We ran r2SCAN+U on IrCrF<sub>6</sub> in R-3 (300 K) and found that its cubic-to-harmonic force ratio in percent at classical thermal displacements is 17, its percentage share of four-phonon interactions in the scattering of heat-conducting phonons is 7 and its Wigner coherence term as a percentage of total κ<sub>L</sub> is 2.

We ran DFT (r2SCAN) on Sr<sub>3</sub>P<sub>4</sub>O<sub>13</sub> (tristrontium tetraphosphate) in P-1 (300 K) and found that its cubic-to-harmonic force ratio in percent at classical thermal displacements is 13, its percentage share of four-phonon interactions in the scattering of heat-conducting phonons is 30 and its Wigner coherence term as a percentage of total κ<sub>L</sub> is 46.